Computed values

HSE06-D3(BJ)//r²SCAN+rVV10 predicts that the reaction Ge-O-H* + SiCl4 → Ge-O-SiCl3* + HCl (next cycle's ligand exchange; following O-H* + GeCl4 → O-GeCl3* + HCl and then O-GeCl3* + H2O → O-GeCl2(OH)* + HCl and then O-GeCl2(OH)* + H2O → O-GeCl(OH)2* + HCl and then O-GeCl(OH)2* + H2O → O-Ge(OH)3* + HCl; the grafted Ge is bonded to one O of the surface) on α-cristobalite SiO₂(101) at a hydroxyl coverage of 4.9 nm⁻² (one OH per silanol Si) (1.63 nm² cell) (remark: r2SCAN+rVV10 missed its lab check on barriers; a lower path may exist) has an activation energy Ea measured from the adsorbed state of 0.84 eV, a transition-state energy relative to the separated reactants of 0.33 eV, an Ea,rev (from adsorbed products) of 1.11 eV and a largest energy rise from any state to any later state along the reaction coordinate, including product desorption of 0.84 eV.
rev-vdW-DF2//r²SCAN+rVV10 gives the reaction F* + H* → HF(g) (recombinative desorption) at the two atoms of one dimer (Ge-F and Ge-H) on otherwise clean Ge(001)-2×1 (2.56 nm² cell) (remark: r2SCAN+rVV10 missed its lab check on barriers) a ΔE‡ of 1.47 eV and an activation energy of the reverse reaction starting from the adsorbed products of 0.42 eV.
HSE06-D3(BJ)//r²SCAN+rVV10 predicts that the reaction Ga(CH3)2* + H* → GaCH3* + CH4(g) (elimination from an adsorbed fragment; the group's CH3 leaves with the other site's H) at the two atoms of one dimer (Ge-Ga(CH3)2 and Ge-H) on 2×1-reconstructed Si(001) with all other surface sites terminated by H (2.36 nm² cell) (remark: not checked against measurements) has a reaction barrier of 1.82 eV and an Ea,rev (from adsorbed products) of 1.29 eV.
RPBE//r²SCAN+rVV10 gives the etch step (*N)2(*NH)Si(NH2) + HF(g) → (*N)2(*NH)SiF + NH3(g) (HF replacing NH2) on non-crystalline Si₃N₄ with surface concentrations [NH₂] = 4.3 nm⁻² and [NH] = 4.3 nm⁻² (at the Si that starts bonded to N at 1.71, N at 1.71, N at 1.81 and N at 1.85 Å, whose 1.71 Å bond breaks, 1.16 nm² cell) (remark: r2SCAN+rVV10 missed its lab check on barriers; a proton is already shared or passed in the adsorbed state; its edge-sharing tetrahedra may be unusually reactive; one patch of a glass that a learned potential made; one site of one small amorphous model; other bonds change too; the surface is metastable, as it has a lower form) an Ea (from the adsorbed state) of 1.06 eV.
HSE06-D3(BJ)//r²SCAN+rVV10 with a ωB97M-V cluster correction gives the etch step (*Si)3Si(OCH3) + H2O(g) → (*Si)2Si(OCH3)(OH) + *SiH (H2O breaking the Si-Si back bond) on Si(111) with a single hydrogen atom chemisorbed on each first-layer silicon atom (1.15 nm² cell) (remark: r2SCAN+rVV10 missed its lab check on barriers) an Ea (from the adsorbed state) of 2.02 eV, a transition-state energy relative to the separated reactants of 1.77 eV and an energy barrier for the reverse reaction of 1.88 eV.
ωB97M-V//r²SCAN+rVV10 gives the reaction Si2H6(g) → SiH3* + SiH3* (dissociative adsorption; SiH3 goes to the Ga atom and SiH3 to the As atom) at two top atoms that face each other across a trough (bare Ga and bare As) on bare GaAs(110) (1.35 nm² cell) (remark: r2SCAN+rVV10 missed its lab check on barriers) an Ea from the adsorbed state of 1.73 eV, a transition-state energy relative to the separated reactants of 1.05 eV, an activation energy for the back reaction of 1.50 eV and an overall energy barrier (largest rise from any state to a later one) of 1.73 eV.
ωB97M-V//r²SCAN+rVV10 gives the etch step (*Br)2(*O)2HfBr2 → the surface without it + HfBr4(g) (HfBr4 leaving; once the site has reacted with 4 HBr) on uncovered amorphous HfO₂ surface (1.19 nm² cell) (remark: not checked against measurements; a lower path may exist; it's only for a move to another site; one patch of a glass that a learned potential made; the saddle may be that of another motion) a kinetic barrier of 0.70 eV.